{"formula": "Ta3Nb3Ru2", "sg": "I4mm, No. 107", "xc": "DFT-LDA", "calculated energy band gap [eV]": 0.0}
{"formula": "SnPtS4", "sg": "Imma, No. 74", "case": "keeping the SnPtSe4 lattice", "xc": "GW (G₀W₀@r2SCAN)", "calculated energy band gap [eV]": 1.9}